Calculated properties

Q: What does DFT (r2SCAN) give for a Zn atom (neighbours O at 1.93, 2.00 and 2.04 Å; H at 1.69 Å; nearest metal Zn at 2.83 Å; 1.64 Å from the defect) at an O vacancy holding one H (charge +1; as H on metal; the missing O was bonded to 1 In, 1 Ga and 2 Zn; nearest metals Zn at 1.6 Å, In at 2.2 Å, Zn at 2.6 Å, Ga at 3.1 Å and In at 3.4 Å) in amorphous InGaZnO4 (cooled at 270 K/ps) (remark: such values missed their lab check; a learned potential made the glass; includes a lasting rearrangement of the glass; the sign means little, as η is near 1)?
A: The C_Q (e²qQ/h) of ⁶⁷Zn is 13.8 MHz and the asymmetry parameter η of the electric field gradient tensor is 0.95.